Calculations on orthorhombic Sc₂AlN₃ [Pmmm, orthorhombic] with r2SCAN meta-GGA yield a hole effective mass (harmonic mean over directions) of 0.355 mₑ. With DFT (PBEsol), we obtain for orthorhombic CaZnO₂ [Cmcm, orthorhombic] a hole effective mass (harmonic mean over directions) of 1.109 mₑ. With r2SCAN meta-GGA, we obtain for cubic Na₃SH [Pm-3m, cubic] a hole effective mass (harmonic mean over directions) of 1.459 mₑ. With r2SCAN meta-GGA, we obtain for tetragonal PbCd₃Se₄ [I-42m, tetragonal] a hole effective mass (harmonic mean over directions) of 0.877 mₑ. With DFT (PBEsol), we obtain for cubic Ca₃MgTe₄ [Pm-3m, cubic] a hole effective mass (harmonic mean over directions) of 0.216 mₑ, a Hill shear modulus of 25.91 GPa, a Young's modulus E in the Hill approximation of 64.49 GPa, a highest Γ-point phonon frequency of the simulation cell of 187.3 cm^-1, a ΔE_mix vs. Fm-3m CaTe and Fm-3m MgTe of 32.00 meV per atom and a Poisson's ratio νH in the Hill approximation of 0.245. Calculations on Rb2SnCd2Te4 [C2/m] with MS0 (remark: doubtful) yield a hole effective mass (harmonic mean over directions) of 0.735 mₑ. Calculations on monoclinic Ra₂Mg₄Se₃S₃ [C2, monoclinic] with MVS yield a hole effective mass (harmonic mean over directions) of 0.513 mₑ. Calculations on monoclinic SrCa₂PbTe₃Se [Pm, monoclinic] with r2SCAN meta-GGA (remark: doubtful) yield a hole effective mass (harmonic mean over directions) of 0.632 mₑ. With DFT (PBEsol), we obtain for cubic Ca₆ZrSe₂S₆ [Fm-3m, cubic] a hole effective mass (harmonic mean over directions) of 0.572 mₑ, a Hill shear modulus of 34.30 GPa, a Young's modulus E in the Hill approximation of 84.30 GPa, an elastic tensor component C11 of 114.7 GPa and an elastic tensor component C12 of 20.40 GPa. Calculations on monoclinic AgAuS [P2₁/m, monoclinic] with MN15-L yield a hole effective mass (harmonic mean over directions) of 0.165 mₑ. Calculations on trigonal ScInGaN₃ [P3m1, trigonal] with DFT (PBEsol) yield a hole effective mass (harmonic mean over directions) of 0.650 mₑ, a Hill shear modulus of 105.0 GPa, a Young's modulus E in the Hill approximation of 268.6 GPa, an elastic tensor component C11 of 374.4 GPa and an elastic tensor component C12 of 140.1 GPa. Calculations on rhombohedral Te₂As₂Se [R-3m, rhombohedral] with r²SCAN+D3(BJ) (remark: doubtful) yield a hole effective mass (harmonic mean over directions) of 0.247 mₑ.